First-principles data

| formula | symmetry | case | functional | remark | result |
|---|---|---|---|---|---|
| Ta4CN | P21/m | - | MS2 | - | electronic density of states near the Fermi level (within about 0.4 eV) 0.360 states/eV per atom |
| Ag3Cu3Sn2 | Pm | - | PBE | - | electronic density of states near the Fermi level (within about 0.4 eV) 0.241 states/eV per atom |
| Nb₆PbSn | Pm3̄ | - | PBE | doubtful: the average over energy may be far from the value at the Fermi level itself, and can even change the other way | electronic density of states near the Fermi level (within about 0.4 eV) 1.051 states/eV per atom |
| AgAl₃ | Cmmm | - | BLYP | - | electronic density of states near the Fermi level (within about 0.4 eV) 0.333 states/eV per atom |
| SrCuSb | P63/mmc | Ge substituting for Sb, 1 in 8 | LAK | - | electronic density of states near the Fermi level (within about 0.4 eV) 0.122 states/eV per atom |
| Ni₆GaSi | P4/mmm | - | PBEsol | doubtful | electronic density of states near the Fermi level (within about 0.4 eV) 0.727 states/eV per atom; spin polarization near the Fermi level -18.11 % |
| Fe₃NiO₄ | Pmmm | Ga_Fe defect (site 1 of 2), biaxially strained by +1% in the (001) plane ({110} in cubic notation), 8.33% replaced by gallium | PBEsol | doubtful | electronic density of states near the Fermi level (within about 0.4 eV) 0.906 states/eV per atom; spin polarization near the Fermi level -65.62 % |
| MoSi₄C₅ | P3m1 | B_Si defect (site 4 of 4), 1-in-16 replacement | PBEsol | - | electronic density of states near the Fermi level (within about 0.4 eV) 0.200 states/eV per atom |
| In2Ga2AsN3 | Pm | - | AM05 | - | electronic density of states near the Fermi level (within about 0.4 eV) 0.117 states/eV per atom |
| La₂H₅ | I4₁/amd | - | PBEsol | - | electronic density of states near the Fermi level (within about 0.4 eV) 0.182 states/eV per atom |
| WMoN₂ | Pmm2 | V_W× defect, cell size N_atoms = 32 | PBE | - | electronic density of states near the Fermi level (within about 0.4 eV) 0.436 states/eV per atom |
| Ti₃CN₂ | C2/m | V_Ti× defect (site 1 of 4), cell size N_atoms = 36 | PBEsol | - | electronic density of states near the Fermi level (within about 0.4 eV) 0.280 states/eV per atom |
| NaPt₃B | P6/mmm | Ga_Pt defect, 1-in-18 replacement | r2SCAN+D3(BJ)-ATM | - | electronic density of states near the Fermi level (within about 0.4 eV) 0.244 states/eV per atom |
| spinel LiTi2O4 | Fd-3m | B substituting for O, 12.5% B | LDA | - | electronic density of states near the Fermi level (within about 0.4 eV) 0.327 states/eV per atom |
| tantalum monoarsenide (TaAs) | P6₃/mmc | - | PBEsol | - | electronic density of states near the Fermi level (within about 0.4 eV) 0.327 states/eV per atom |
| Ag₅CuGe₂ | Pmm2 | Zn_Ge defect (site 1 of 2), 25% Zn doping | LDA+SOC | - | electronic density of states near the Fermi level (within about 0.4 eV) 0.301 states/eV per atom |
| Pt3Au | Cmmm | - | r²SCAN | - | electronic density of states near the Fermi level (within about 0.4 eV) 1.013 states/eV per atom |
| hexagonal close-packed titanium | - | V_Ti× defect, cell size N_atoms = 36 | r²SCAN | - | electronic density of states near the Fermi level (within about 0.4 eV) 1.131 states/eV per atom |
| PtSeTe | P3m1 | - | vdW-DF-cx | doubtful | electronic density of states near the Fermi level (within about 0.4 eV) 0.320 states/eV per atom |
| TiMoN₂ | P3m1 | - | r²SCAN | - | electronic density of states near the Fermi level (within about 0.4 eV) 0.477 states/eV per atom |
| Cs₃V₂CrF₁₂ | Amm2 | - | PBE | - | electronic density of states near the Fermi level (within about 0.4 eV) 0.353 states/eV per atom; spin polarization near the Fermi level 100 %; highest spin moment of any atom 2.809 μB |
| Pt₆NiPdSi₈ | Pm | - | r²SCAN | - | electronic density of states near the Fermi level (within about 0.4 eV) 0.250 states/eV per atom |
| Co4Ti3Al | Im-3m | Sn substituting for Al, 1 in 4 | PBEsol | - | electronic density of states near the Fermi level (within about 0.4 eV) 0.916 states/eV per atom; spin polarization near the Fermi level 19.04 %; net magnetic moment of the simulation cell (spin only) 8.672 μB; highest spin moment of any atom 0.623 μB |
| Rb2Zn3GeAs4 | C222 | - | PBEsol | - | electronic density of states near the Fermi level (within about 0.4 eV) 0.157 states/eV per atom |
| Pt₂NiPdSi₄ | Pm | - | AM05 | - | electronic density of states near the Fermi level (within about 0.4 eV) 0.271 states/eV per atom |
| InGaAl₂Sb₄ | P222 | Ti_Al defect (6-fold site), 1-in-8 replacement | PBE | - | electronic density of states near the Fermi level (within about 0.4 eV) 0.438 states/eV per atom |
| NaCl-type lanthanum monoantimonide | - | V_La× defect, cell size N_atoms = 32 | PBE | - | electronic density of states near the Fermi level (within about 0.4 eV) 0.383 states/eV per atom |
| Cs₂HgGeCl₆ | Amm2 | V_Cs× defect, cell size N_atoms = 30 | PBE+D3(BJ) | - | electronic density of states near the Fermi level (within about 0.4 eV) 0.107 states/eV per atom |
| Zr₆CN₅ | P3̄m1 | Cᵢ× defect, cell size N_atoms = 36 | LDA | - | electronic density of states near the Fermi level (within about 0.4 eV) 0.288 states/eV per atom |
| Mg₂Cu₃Zn | R3̄m | In_Zn defect, 1-in-4 replacement | PBE | doubtful | electronic density of states near the Fermi level (within about 0.4 eV) 0.378 states/eV per atom |
| ZrTaSi2 | R-3m | neutral Si vacancy, 28-atom cell | r²SCAN | - | electronic density of states near the Fermi level (within about 0.4 eV) 0.415 states/eV per atom |
| Sr₂ZrRuO₆ | I4/m | V_O× defect (4-fold site), cell size N_atoms = 30 | vdW-DF | - | electronic density of states near the Fermi level (within about 0.4 eV) 0.323 states/eV per atom; spin polarization near the Fermi level -72.97 %; net magnetic moment of the simulation cell (spin only) 6 μB; highest spin moment of any atom 1.771 μB |